Computed values

Crystal  Symmetry  Case  Theory  Remark  Theoretical energy gap [eV]
(110) AlNiSc₂ surface  P4/mmm  9.1 Å thick layer  HSEsol  -  0.0
(112̄0) O₆Pb₃Sn surface  R3̄  8.9 Å thick layer  HSEsol  doubtful: the cells may differ in a second way, such as a distortion that only some of them made, so their differences needn't come from the stated change  2.1